At the r²SCAN+rVV10 level, a neutral N atom on C's site in H-covered diamond(111) (0.88 nm² cell) (remark: a carrier lies partly on the slab's underside; a state is metallic, and so sensitive to the k-mesh) shows a mean length of the N atom's bonds to the host (in the top atomic layer) of 1.54 Å, a mean length of the N atom's bonds to the host (in the fourth atomic layer) of 1.56 Å and a mean length of the N atom's bonds to the host (in the eighth atomic layer) of 1.56 Å.
At the r²SCAN+rVV10 level, a neutral N atom on Si's site in 4H-SiC(11-20):H (1.07 nm² cell) (remark: the dopant has lost some of that site's bonds) shows a d̄_N-host, fifth atomic layer of 1.59 angstrom.